DFT results

## amorphous InGaZnO4 cooled from the melt at 3 K/ps, O atom (bonded to 1 In, 1 Ga and 2 Zn; 3.60 Å from the defect) at an O vacancy (charge +2; the missing O was bonded to 1 In and 2 Ga; nearest metals Ga at 2.2 Å, In at 2.5 Å, Ga at 2.7 Å, Ga at 3.2 Å and In at 3.7 Å)
LAK on r²SCAN geometries results
remark: such values missed their lab check; a learned potential made the glass; includes a lasting rearrangement of the glass
¹⁷O NMR quadrupolar coupling parameter C_Q: -2.92 MHz

## amorphous In-Ga-Zn oxide (In:Ga:Zn = 2:1:1), O atom (neighbours Zn at 1.93 Å (which has 4 O), Zn at 1.95 Å (4 O), In at 2.14 Å (6 O), Ga at 2.16 Å (5 O); 3.12 Å from the defect) at an O vacancy (charge 0; the missing O was bonded to 1 Ga and 2 Zn; nearest metals Ga at 1.6 Å, Zn at 1.6 Å, Zn at 2.8 Å, Zn at 3.0 Å and Zn at 3.3 Å)
DFT-r2SCAN results
remark: such values missed their lab check; a learned potential made the glass
¹⁷O NMR quadrupolar coupling parameter C_Q: 1.81 MHz
EFG asymmetry parameter η: 0.84

## amorphous indium zinc oxide with an atomic In:Zn ratio of 1:1, O atom (bonded to 3 In and 1 Zn; 3.45 Å from the defect) at an O vacancy (charge +2; the missing O was bonded to 1 In and 3 Zn; nearest metals Zn at 2.0 Å, Zn at 2.2 Å, Zn at 2.5 Å, In at 2.6 Å and Zn at 3.4 Å)
LAK on r²SCAN geometries results
remark: such values missed their lab check; a learned potential made the glass
¹⁷O NMR quadrupolar coupling parameter C_Q: -1.71 MHz

## non-crystalline Ga2O3, O atom (bonded to 3 Ga; 3.63 Å from the defect) at an O vacancy holding two H (charge +2; as one H on metal and a hydroxyl; the missing O was bonded to 3 Ga; nearest metals Ga at 1.8 Å, Ga at 1.9 Å, Ga at 2.4 Å, Ga at 3.1 Å and Ga at 3.5 Å)
DFT-r2SCAN results
remark: such values missed their lab check; a learned potential made the glass
¹⁷O NMR quadrupolar coupling parameter C_Q: 4.55 MHz
EFG asymmetry parameter η: 0.68

## amorphous indium gallium oxide with an atomic In:Ga ratio of 2:1, O atom (bonded to 2 In and 1 Ga at 1.83 to 2.18 Å), defect-free, quenched sample 1
r²SCAN with semicore states results
remark: such values missed their lab check; a learned potential made the glass
¹⁷O NMR quadrupolar coupling parameter C_Q: 5.80 MHz

## non-crystalline In–Ga–Zn oxide with [In]:[Ga]:[Zn] = 1:3:6, O atom (bonded to 1 Ga and 3 Zn at 1.88 to 2.16 Å), defect-free, quenched sample 2
r²SCAN with semicore states results
remark: such values missed their lab check; a learned potential made the glass; the sign means little, as η is near 1
¹⁷O NMR quadrupolar coupling parameter C_Q: -2.09 MHz

## amorphous Ga-Zn oxide (Ga:Zn = 1:5), O atom (bonded to 4 Zn at 1.90 to 2.06 Å), defect-free, quenched sample 1
LAK on r²SCAN geometries results
remark: such values missed their lab check; a learned potential made the glass; the sign means little, as η is near 1
¹⁷O NMR quadrupolar coupling parameter C_Q: -0.54 MHz

## amorphous gallium zinc oxide with an atomic Ga:Zn ratio of 1:1, O atom (bonded to 1 Ga and 2 Zn; 2.69 Å from the defect) at an O vacancy holding one H (charge -1; as H on metal; the missing O was bonded to 2 Ga and 2 Zn; nearest metals Ga at 1.3 Å, Zn at 1.8 Å, Zn at 2.1 Å, Zn at 3.2 Å and Zn at 3.4 Å)
HSE06 on r²SCAN geometries results
remark: such values missed their lab check; a learned potential made the glass; metals trap two of the electrons, and in HSE06 such forms are almost never as stable as charge +1
¹⁷O NMR quadrupolar coupling parameter C_Q: 4.93 MHz

## non-crystalline In–Ga–Zn oxide with [In]:[Ga]:[Zn] = 1:1:4, O atom (bonded to 1 Ga and 3 Zn at 1.90 to 2.13 Å), defect-free, quenched sample 1
LAK on r²SCAN geometries results
remark: such values missed their lab check; a learned potential made the glass
¹⁷O NMR quadrupolar coupling parameter C_Q: -2.10 MHz

## non-crystalline In–Ga–Zn oxide with [In]:[Ga]:[Zn] = 1:3:2, O atom (bonded to 1 In, 1 Ga and 2 Zn at 1.93 to 2.26 Å), defect-free, quenched sample 2
HSE06 on r²SCAN geometries results
remark: such values missed their lab check; a learned potential made the glass
¹⁷O NMR quadrupolar coupling parameter C_Q: -3.41 MHz

## amorphous gallium zinc oxide with an atomic Ga:Zn ratio of 5:1, O atom (bonded to 3 Ga; 3.04 Å from the defect) at an O vacancy holding one H (charge -1; as H on metal; the missing O was bonded to 3 Ga; nearest metals Ga at 1.5 Å, Ga at 1.7 Å, Ga at 2.1 Å, Ga at 3.2 Å and Ga at 3.4 Å)
LAK on r²SCAN geometries results
remark: such values missed their lab check; a learned potential made the glass; metals trap two of the electrons, and in HSE06 such forms are almost never as stable as charge +1
¹⁷O NMR quadrupolar coupling parameter C_Q: 4.33 MHz

## non-crystalline In–Ga–Zn oxide with [In]:[Ga]:[Zn] = 3:1:2, O atom (bonded to 2 In and 2 Zn; to 2 In and 1 Zn without the defect; 3.66 Å from the defect) at interstitial H (charge +1; as a hydroxyl; nearest metals Zn at 2.4 Å, In at 2.7 Å, In at 2.7 Å, In at 2.7 Å and Ga at 3.4 Å)
HSE06 on r²SCAN geometries results
remark: such values missed their lab check; a learned potential made the glass
¹⁷O NMR quadrupolar coupling parameter C_Q: -2.60 MHz

## non-crystalline In–Ga–Zn oxide with [In]:[Ga]:[Zn] = 4:2:3, O atom (bonded to 1 In and 3 Zn at 1.93 to 2.25 Å), defect-free, quenched sample 6
DFT-r2SCAN results
remark: such values missed their lab check; a learned potential made the glass; the sign means little, as η is near 1
¹⁷O NMR quadrupolar coupling parameter C_Q: 2.16 MHz
EFG asymmetry parameter η: 0.94

## non-crystalline In–Ga–Zn oxide with [In]:[Ga]:[Zn] = 1:4:1, O atom (bonded to 4 Ga; 3.94 Å from the defect) at an O vacancy holding one H (charge -1; as H on metal; the missing O was bonded to 3 Ga; nearest metals Ga at 1.5 Å, Ga at 1.6 Å, Ga at 2.1 Å, Ga at 2.7 Å and Ga at 3.4 Å)
DFT-r2SCAN results
remark: such values missed their lab check; a learned potential made the glass; metals trap two of the electrons, and in HSE06 such forms are almost never as stable as charge +1
¹⁷O NMR quadrupolar coupling parameter C_Q: 4.37 MHz
EFG asymmetry parameter η: 0.59

## amorphous In-Ga-Zn oxide (In:Ga:Zn = 2:1:2), O atom (bonded to 1 In and 3 Zn; 2.98 Å from the defect) at an O vacancy (charge 0; the missing O was bonded to 1 In, 1 Ga and 2 Zn; nearest metals Zn at 1.5 Å, Ga at 1.7 Å, In at 1.9 Å, Zn at 2.6 Å and Zn at 3.6 Å)
LAK on r²SCAN geometries results
remark: such values missed their lab check; a learned potential made the glass
¹⁷O NMR quadrupolar coupling parameter C_Q: 1.27 MHz